Au3InSb2 (I4/mmm, tetragonal), Sb-121 Moessbauer spectrometry / r2SCAN meta-GGA / isomeric shift of Sb referred to InSb: -1.44 mm/s / Mössbauer quadrupole coupling of antimony: 4.28 mm/s / Vzz at the Sb nucleus: -9.77 ×10²¹ V/m² / Sb quadrupolar asymmetry parameter ηQ: 0.00
K2MnCl2F4 (I4/mmm, tetragonal) / r2SCAN+U / valence band effective density of states Nv at 300 K: 5e+20 cm^-3 / splitting between the top valence band and the next same-spin band: 0.00 eV / depth of the opposite-spin valence-band top below the VBM: 0.07 eV
C16H22N2O20P4Zn3 (P-1, triclinic) / r2SCAN+rVV10 / formation energy relative to the convex hull: 178 meV per atom / cohesive energy of the solid: 4.80 eV per atom / mass per unit volume: 2.27 g/cm³
BaLa3(BO3)4 (R32, rhombohedral) / r2SCAN meta-GGA / mean atomic volume: 15.1 Å^3/atom
MoIrP (Pnma) / r2SCAN meta-GGA / volume-normalised absorption cross-section of a small spherical particle in water over 400–700 nm: 9.1 μm²/μm³ / volume-normalised absorption cross-section of a small spherical particle in water over 700–1350 nm: 2.1 μm²/μm³
aluminum orthoarsenate (AlAsO4) (I-4, tetragonal) / HSE06 hybrid DFT / theoretical bandgap: 6.61 eV
MgIn5 (P-6m2) / r2SCAN meta-GGA / imaginary dielectric function ε2 (interband only) at 3 eV: 2.9 / imaginary dielectric function ε2 (interband only) at 5 eV: 0.82
V8Rh (I4/mmm, tetragonal) / r2SCAN meta-GGA / imaginary dielectric function ε2 (interband only) at 0.5 eV: 86 / imaginary dielectric function ε2 (interband only) at 0.75 eV: 55 / imaginary dielectric function ε2 (interband only) at 1 eV: 42 / imaginary dielectric function ε2 (interband only) at 1.25 eV: 39 / imaginary dielectric function ε2 (interband only) at 1.5 eV: 33 / imaginary dielectric function ε2 (interband only) at 2 eV: 27
RbNaSnF6 (P-31c, trigonal) / HSE06 hybrid DFT / theoretical bandgap: 7.94 eV
HgIn2NpCl6 (R3) / r2SCAN+U / Np 5f PDOS per atom integrated over occupied states: 3.8 / band center ε_5f − E_VBM of occupied Np states: -1.80 eV / Cl 3p PDOS per atom integrated over occupied states: 5.3 / band center ε_3p − E_VBM of occupied Cl states: -2.72 eV
Pb4Sn3WO13 (R3m) / r2SCAN meta-GGA / electron effective mass in the ab plane: 0.33 m_e / electron effective mass along c: 0.41 m_e
LaPt3Si (P4mm, tetragonal) / r2SCAN meta-GGA / La 5d PDOS at EF (states/eV/La atom): 0.77 / La 4f PDOS at EF (states/eV/La atom): 0.10 / Pt 5d PDOS at EF (states/eV/Pt atom): 0.33 / Si 3p PDOS at EF (states/eV/Si atom): 0.47
C18H15Br2NO2 (Pc, monoclinic) / r2SCAN+rVV10 / N 2p PDOS per atom integrated over occupied states: 3.7 / band center ε_2p − E_VBM of occupied N states: -6.15 eV / Br 4p PDOS per atom integrated over occupied states: 5.0 / band center ε_4p − E_VBM of occupied Br states: -2.93 eV
(H5O2)2(SO4) (P-421c) / r2SCAN+rVV10 / formation energy relative to the convex hull: 0.0 meV per atom / cohesive energy of the solid: 3.74 eV per atom / mass per unit volume: 1.68 g/cm³
CuZnCr4Se8 (F-43m, cubic) / r2SCAN meta-GGA / elastic tensor component C11: 115 GPa / elastic tensor component C12: 60.4 GPa / elastic tensor component C44: 30.3 GPa
Ca2Pd3PtSn4 (P-4m2) / r2SCAN meta-GGA / DOS at EF: 0.41 per eV per atom
TiTaNb6 (Amm2) / r2SCAN meta-GGA / shortest Nb–Nb bond length: 2.81 Å / closest Ta–Nb contact distance: 2.84 Å / closest Ti–Nb contact distance: 2.84 Å
FrVN2 (Fd-3m) / r2SCAN meta-GGA / formation energy relative to the convex hull: 0.0 meV per atom / mass per unit volume: 6.83 g/cm³ / DFT+SOC formation energy: -0.891 eV per atom
K5V3F14 (Cccm, orthorhombic) / r2SCAN+U / bulk modulus: 35 GPa
TiTaMo (C2/m, monoclinic) / r2SCAN meta-GGA / imaginary dielectric function ε2 (interband only) at 0.5 eV: 115 / imaginary dielectric function ε2 (interband only) at 0.75 eV: 78 / imaginary dielectric function ε2 (interband only) at 1 eV: 51 / imaginary dielectric function ε2 (interband only) at 1.25 eV: 37 / imaginary dielectric function ε2 (interband only) at 1.5 eV: 29 / imaginary dielectric function ε2 (interband only) at 2 eV: 23
Ba2PtInO6 (Fm-3m, cubic) / r2SCAN meta-GGA / reflectance at 450 nm: 20 % / reflectance at 550 nm: 14 % / reflectance at 633 nm: 16 % / reflectance at 650 nm: 17 %
Sr2Zn2As3 (C2/m) / r2SCAN meta-GGA / shear modulus of elasticity: 36.8 GPa / E: 90.3 GPa / Poisson ratio (ν): 0.23 / mass per unit volume: 5.25 g/cm³ / inverse volume compressibility: 54.5 GPa / universal elastic anisotropy (AU): 0.20
Ba6SeS5 (C2/m) / r2SCAN+rVV10 shifted to the HSE06 gap / E_onset (direct absorption, α = 1/μm): 3.18 eV / theoretical offset of the absorption onset above the band gap: 0.14 eV / E_onset (direct absorption, α = 10/μm): 3.47 eV / α at 589 nm (direct transitions only): 0.00 per μm / ideal solar cell efficiency for a 0.5 μm thick absorber with direct absorption only: 2.7 %
SrRh2IrGa4 (R-3m, rhombohedral) / r2SCAN meta-GGA / L* (CIELAB colour): 77 / CIELAB red-green coordinate a*: -5 / color parameter b*: 10 / metric chroma C*ab: 11